First-principles data

- Si-H-terminated α-cristobalite SiO₂(101) (4.9 groups/nm²), reaction HfCl4 → HfCl3* + Cl* (opening one of the surface's Si-O bonds), 1.63 nm² periodic slab model: rev-vdW-DF2//r²SCAN+rVV10 (remark: r2SCAN+rVV10 missed its lab check on barriers) energy barrier with respect to the adsorbed state 1.51 eV, transition-state level, with the zero of energy at the separated reactants 1.17 eV
- Si(111) with a full layer of H, one on each top Si atom, etch step (*Si)GeF3 + HF(g) + H2O(g) → *SiH + GeF4(g) + H2O(g) (HF breaking the last Ge-Si back bond, with H2O as the proton's relay), in-plane supercell area: 1.15 nm2: ωB97M-V//r²SCAN+rVV10 with a CCSD(T) cluster correction (remark: r2SCAN+rVV10 missed its lab check on barriers) reaction barrier with respect to the adsorbed reactant 2.35 eV, relative energy of the transition state, with the separated reactants as zero 1.49 eV, E_a,rev (from the adsorbed products) 1.78 eV